Simulation summary

[HSE06] LaCuTe2 (space group P21/c): computed band gap = 1.26 eV